{"formula": "pristine molybdenum (110) substrate", "case": "surface Mo atom (bonded to 10 Mo, and to 3 C of the adsorbate; level with the adsorbate-free surface's top heavy atom) beside intact adsorbed aniline, adsorption density 0.89 nm⁻²", "xc": "r2SCAN on r2SCAN+rVV10 geometries", "ground-state q_Bader(Mo) [e]": 0.27, "final-state partial charge on Mo from Bader analysis, including the charge of the core hole [e]": -0.19}